First-principles data

Zr3NbWMoB2N4 [Amm2] / r2SCAN meta-GGA / magnetic moment 0.00 μ_B/atom
Sr2Ge [#225] / r2SCAN meta-GGA / magnetic moment 0.00 μ_B/atom
MgMnO2 [#166] / r2SCAN+U / magnetic moment 0.00 μ_B/atom
Al4SiC4 [#62] / r2SCAN meta-GGA / magnetic moment 0.00 μ_B/atom